Computed values

formula & case & theory & remark & nuclear quadrupole coupling constant C_Q of ¹⁷O [MHz] \\
\hline
a-InGaZnO$_4$ & O atom (bonded to 2 In and 2 Zn; 3.32 Å from the defect) at an O vacancy holding one H (charge -1; as H on metal; the missing O was bonded to 2 In and 1 Ga; nearest metals Ga at 2.1 Å, Ga at 2.3 Å, In at 2.6 Å, In at 2.8 Å and In at 3.5 Å) & LAK on r2SCAN geometries & such values missed their lab check; a learned potential made the glass; it may ionize in a larger cell; metals trap two of the electrons, and in HSE06 such forms are almost never as stable as charge +1 & -1.39 \\